Computed values

compound  symmetry  case  theory  remark  result
Pa2Sr2O7  No. 227  He interstitial (He_{i})  SCAN  in a cell of 22 atoms  single-atom helium binding energy in the host -0.66 eV; ΔV on adding one He atom 2.4 Å³
Ru4SrCsAs4  No. 123  -  GGA-PBEsol  -  V/N 21 Å³/atom